{"formula": "C49 HfSi2", "sg": "Cmcm", "case": "(1 1 0) facet, 3.6 Å slab", "xc": "DFT (PBE)", "surface energy [J/m²]": 1.92}
{"formula": "ordered Mo0.5W0.5Si2", "sg": "Cmmm", "case": "(0 1 0) facet, 11.7 Å slab", "xc": "MACE-MPA-0 (machine-learned potential)", "surface energy [J/m²]": 2.25}
{"formula": "orthorhombic PtSi", "case": "(0 0 1) facet, 11.8 Å slab", "xc": "DFT (PBE)", "remark": "doubtful: it includes the strain energy of another functional's geometry", "surface energy [J/m²]": 1.42}
{"formula": "InBP2", "sg": "R3m", "case": "(11-20) surface, 5.4 Å film", "xc": "r2SCAN meta-GGA", "surface energy [J/m²]": 0.22}
{"formula": "kesterite Ag2ZnSiSe4", "case": "(1 0 0) facet, 15.0 Å slab", "xc": "optB88-vdW", "remark": "doubtful: it includes the strain energy of another functional's geometry", "surface energy [J/m²]": 0.58}
{"formula": "PdAu", "sg": "R-3m", "case": "(10-10) facet, 4.1 Å slab", "xc": "DFT (PBEsol)", "surface energy [J/m²]": 1.60}
{"formula": "rutile WO2", "case": "(0 0 1) facet, 5.4 Å slab", "xc": "DFT (PBEsol)", "remark": "doubtful: it includes the strain energy of another functional's geometry", "surface energy [J/m²]": 1.51}
{"formula": "NiAg2Cu3", "sg": "C2/m", "case": "(100) surface, 11.9 Å film", "xc": "PET-OMat-S (machine-learned potential)", "surface energy [J/m²]": 1.22}
{"formula": "HfZrCN", "sg": "P4/mmm", "case": "(110) surface, 4.6 Å film", "xc": "DFT (PBE)", "remark": "doubtful: it includes the strain energy of another functional's geometry", "surface energy [J/m²]": 1.69}
{"formula": "InGaBiI", "sg": "P63mc", "case": "(10-10) surface, 8.8 Å film", "xc": "DFT (PBE)", "surface energy [J/m²]": 0.14}
{"formula": "ScTaC2", "sg": "R-3m", "case": "(11-20) facet, 9.5 Å slab", "xc": "RPBE", "remark": "doubtful: it includes the strain energy of another functional's geometry", "surface energy [J/m²]": 3.00}
{"formula": "RuCo4", "sg": "C2/m", "case": "(0 0 1) facet, 5.3 Å slab", "xc": "vdW-DF-C09", "remark": "doubtful: it includes the strain energy of another functional's geometry", "surface energy [J/m²]": 3.55}